methyl-terminated amorphous SiO<sub>2</sub> with residual OH (2.8 Si-CH<sub>3</sub> and 1.4 OH per nm²), a model of SiOCH, tricarbonyl(trimethylenemethane)ruthenium adsorbed, surface cell area 1.45 nm², p = 10 Pa by transition-state theory on HSE06-D3(BJ)//r2SCAN+rVV10 (remark: not checked against measurements; one patch of a glass that a learned potential made; the slab may have a lower form) → log10(equilibrium coverage) of the molecularly adsorbed species at 250 °C, as a fraction of sites and with reactions neglected -7.6
aqueous cleavage of the Si-O bond of C6H18O3Si3 (SMILES C[Si]1(C)O[Si](C)(C)[O:2][Si:1](C)(C)O1, between its mapped atoms) by acid hydrolysis with H3O⁺, with 3 extra explicit water molecules and 1 M etchant, via an associative route other than the lowest route identified by ωB97M-V/SMD//B3LYP-D4 (remark: this method missed its lab check; probably too high, as the hydronium must stay beside the bond) → free energy of activation ΔG<sub>act</sub> (25 °C, max. rise from reactants or any prior minimum) 93.6 kJ/mol
Cu<sub>2</sub>O(100) model of the Cu native oxide, with 5.6 bridging OH sites per nm², bis(acetylacetonato)dicarbonylruthenium adsorbed, surface cell area 1.43 nm², p = 10 Pa by transition-state theory on r2SCAN+rVV10 (remark: not checked against measurements) → log10(equilibrium coverage) of the molecularly adsorbed species at 250 °C, as a fraction of sites and with reactions neglected -5.2
amorphous multicomponent oxide with In, Ga and Zn cations in a mole ratio of 4:1:1, O atom (bonded to 3 In; 3.72 Å from the defect) at interstitial H (charge +1; as a hydroxyl; nearest metals Ga at 2.4 Å, In at 2.7 Å, In at 2.7 Å, Ga at 2.9 Å and Ga at 3.1 Å) by HSE06 on r2SCAN geometries (remark: such values missed their lab check; a learned potential made the glass; the sign means little, as η is near 1) → ¹⁷O C_Q -5.14 MHz
gas-phase dissociation tBuI⁺ → CH3CICH3 + CH3⁺, parent molecule: tert-butyl iodide by ωB97M-V//ωB97X-D3(BJ) (remark: not checked against measurements) → dissociation energy D_0 4.69 eV
Si<sub>4</sub>O<sub>5</sub>N<sub>2</sub> with an amorphous structure, one N2 molecule, at one cell's bottleneck, in a ring of 6 Si, 3 N and 3 O atoms, centred 2.06 Å from the nearest atom of the undisturbed glass, closest contact N to N 2.38 Å by transition-state theory on r2SCAN+rVV10 (remark: not checked against measurements; a learned potential made the glass; uncertain by an order of magnitude or more; a real film may be far more permeable) → log10 permeability coefficient (mol m⁻¹ s⁻¹ Pa⁻¹) for that cell at 25 °C, dilute gas -61.6, log10 permeability coefficient (mol m⁻¹ s⁻¹ Pa⁻¹) for that cell at 200 °C, dilute gas -44.7, log10 permeability coefficient (mol m⁻¹ s⁻¹ Pa⁻¹) for that cell at 400 °C, dilute gas -36.0, log10 permeability coefficient (mol m⁻¹ s⁻¹ Pa⁻¹) for that cell at 900 °C, dilute gas -27.2
gas-phase reaction Zn(tBu)2 → Zn(tBu) + tBu by a collision-limit estimate on ωB97M(2)//PBE0-D3(BJ) (remark: not checked against measurements) → log10 of the upper limit to the high-pressure-limit rate constant (s⁻¹) at 200 °C -6.8, log10 of the upper limit to the high-pressure-limit rate constant (s⁻¹) at 300 °C -2.1, log10 of the upper limit to the high-pressure-limit rate constant (s⁻¹) at 400 °C 1.3
interstitial H in amorphous Ga-Zn oxide (Ga:Zn = 2:1), 168-atom sample no. 8, Fermi level at the conduction band minimum, against ½H2 by HSE06 hybrid DFT (remark: a learned potential made the glass; not checked against measurements) → lowest defect formation energy over all sites, charge state +1 -0.21 eV, defect formation energy at the lowest-energy site (q = -1, only the hydride counted for q = -1) -0.03 eV